Simulation summary

r2SCAN run on IrSrZn2 (space group P63/mmc), lithium incorporated on the zinc sublattice (Li_Zn), 1 in 16 finished: electronic density of states near the Fermi level (within about 0.4 eV) = 0.492 states/eV per atom
PET-OMAD-S (machine-learned potential) run on Sr2Zn4Ga3Ge (space group C222), neutral Zn-on-Ga antisite (5-fold site), 30-atom cell, from the pure elements finished: defect formation energy = 0.43 eV
r2SCAN run on Ge2Si5Sn5 (space group P1), thallium incorporated on the tin sublattice (Tl_Sn) (site 1 of 5), 1 in 10 finished: substitutional energy = 0.89 eV
PET-OMat-S (machine-learned potential) run on Ga3Ir2Pd (space group P4/mmm) (remark: without LO-TO splitting) finished: highest optical phonon frequency at Γ = 239 1/cm
PBEsol run on CuSc2Y (space group Cmcm) finished: electronic density of states near the Fermi level (within about 0.2 eV) = 1.209 states/eV per atom, Hill-averaged shear modulus G_H = 23.36 GPa, E_VRH = 62.24 GPa, VRH Poisson's ratio = 0.332, isotropic aggregate V_P = 4.529 km s⁻¹, isotropic aggregate V_S = 2.272 km s⁻¹
HSE06 run on MgSrZn (space group P-6m2), (11-20) slab, 7.2 Å film (remark: doubtful: it includes the strain energy of another functional's geometry) finished: surface energy γ = 0.65 J/m2
B1WC run on ordered Rb1.5K0.5ZnSn (space group Pm) finished: calculated band gap = 1.00 eV
SOGGA run on Sb2Sc3Te (space group C2/c) (remark: doubtful: it includes the strain energy of another functional's geometry) finished: ΔE_f = -1.05 eV/atom